| compound | space group | system | method | remark | substitution energy [eV] |
|---|---|---|---|---|---|
| In₂AlAs₃ | C222₁, orthorhombic | Si substituting for As (next to 2 Al and 2 In), 1 in every 12 substituted | PBEsol | doubtful: it relaxed to a cell whose proportions differ from the given one's by over 8% | 1.7 |
| MgIn₂GeN₄ | I4̄2m, tetragonal | Cu substituting for Mg, 1 in every 5 substituted | HSE06 | doubtful: it includes the strain energy of another functional's geometry | 3.4 |
| chalcopyrite MgGeAs₂ | - | Mo substituting for Mg, 1 in every 8 substituted | r2SCAN+rVV10+SOC | doubtful: it includes the strain energy of another functional's geometry | 3.1 |
| Y₅Pd₄In | P4/mmm, tetragonal | Ca substituting for Y (14-fold site), 1 in every 20 substituted | r2SCAN | doubtful | 0.2 |
| LaP₂ | Cc, monoclinic | Sr substituting for La (site 3 of 4), 1 in every 8 substituted | vdW-DF2 | doubtful: it includes the strain energy of another functional's geometry | 1.1 |
| beta′-MoO3 | P21/c | Na substituting for Mo (6-fold site), 1 in 8 | r2SCAN | - | 11.6 |
| SnWO₅ | C2, monoclinic | Al substituting for Sn, 1 in every 4 substituted | PBEsol | - | -1.6 |
| Pd₅S₂ | P1̄, triclinic | Cu substituting for Pd (10-fold site), 1 in every 20 substituted | vdW-DF3-opt1 | doubtful: it includes the strain energy of another functional's geometry | 0.1 |
| LiIO₃ | P3, trigonal | Co substituting for Li, 1 in every 6 substituted | r2SCAN | - | 3.7 |
| TaIrNiZn | I-4m2 | Cu substituting for Ir, 1 in 8 | r2SCAN | - | 1.8 |
| Nb3WCr8 | P3m1 | Zr substituting for Nb (next to 12 Cr, 3 Nb and 1 W), 1 in 9 | PET-OMAD-S (machine-learned potential) | - | 0.0 |
| CaLa₂SnN | P2/m, monoclinic | C substituting for N, 1 in every 6 substituted | MACE-MPA-0 (machine-learned potential) | - | 2.5 |
| RhSn₂ | I4/mcm, tetragonal | Zr substituting for Rh, 1 in every 8 substituted | HSE06 | doubtful | 1.1 |
| BaSi₂ | P6/mmm, hexagonal | K substituting for Ba, 1 in every 12 substituted | r2SCAN+SOC | - | 1.5 |
| β-GaS | P6₃/mmc, hexagonal | Ni substituting for S, 1 in every 16 substituted | HSE06 | doubtful: it includes the strain energy of another functional's geometry | 3.2 |
| ZrSSe | Pm | Nb substituting for Zr (next to 4 S and 2 Se), 1 in 8 | MACE-MPA-0+D3(BJ) (machine-learned potential) | - | 1.9 |